Simulation summary

According to LDA on r²SCAN+rVV10 geometries, a free-standing (100) slab of polar orthorhombic (Pca21) HfO2 with 6 cation layers (polar axis c, 1×2 cell, bare, doped with 1 Ti for Hf per 51 Å² cell, dopants in the middle layers) (remark: not checked against measurements; the doped film is only metastable) has a dopant solution energy (rutile TiO2 consumed, monoclinic HfO2 formed) of 0.226 eV per Ti and an absolute change on doping in the vacuum-level difference between the two faces of 0.08 eV.